{"compound": "m-phase Hf0.5Zr0.5O2 (P21/c) with a germanium content of 6.25% of all cations", "system": "lattice-matched to the polar phase's (001) plane under 0% biaxial strain, own minimum-energy orientation, cation disorder from a single Hf15Zr15Ge2O64 SQS", "method": "r2SCAN+rVV10", "average AIM (Bader) charge of Ge [e]": 2.51, "average AIM (Bader) charge of Hf [e]": 2.72, "average AIM (Bader) charge of Zr [e]": 2.68, "average AIM (Bader) charge of O [e]": -1.34}
{"compound": "monoclinic (P21/c) ZrO2 with Ge on 12.5% of the cation sites, with the dopants filling adjacent cation planes in turn, normal to the polar phase's b axis", "system": "stress-free, Zr28Ge4O64 cell", "method": "r2SCAN+rVV10", "remark": "the monoclinic phase is strongly distorted", "average AIM (Bader) charge of Ge [e]": 2.52, "average AIM (Bader) charge of Zr [e]": 2.69, "average AIM (Bader) charge of O [e]": -1.33}
{"compound": "Ge-doped polar orthorhombic Hf0.5Zr0.5O2 (Pca2₁) with Ge on 6.25% of cation sites", "system": "fully relaxed, single Hf15Zr15Ge2O64 SQS", "method": "r2SCAN+rVV10", "average AIM (Bader) charge of Ge [e]": 2.52, "average AIM (Bader) charge of Hf [e]": 2.73, "average AIM (Bader) charge of Zr [e]": 2.69, "average AIM (Bader) charge of O [e]": -1.35}
{"compound": "Ge-doped polar orthorhombic ZrO2 (Pca2₁) with Ge on 6.25% of cation sites", "system": "lattice-matched to the polar phase's (001) plane under +1% biaxial strain, own minimum-energy orientation, cation disorder from a single Zr30Ge2O64 SQS", "method": "r2SCAN+rVV10", "average AIM (Bader) charge of Ge [e]": 2.52, "average AIM (Bader) charge of Zr [e]": 2.69, "average AIM (Bader) charge of O [e]": -1.34}